| compound | symmetry | theory | calculated smallest direct gap [eV] |
|---|---|---|---|
| AgCuHgSnTe4 | I-4, no. 82 | HSE12s | 0.341 |
| ordered AlAs0.25Sb0.75 | R3m, no. 160 | GGA-PBEsol | 0.413 |
| Rb2LiYCl6 | Fm-3m | DFT-LDA | 4.722 |
| In2Ga2PSb3 | Cm, no. 8 | HSE | 0.605 |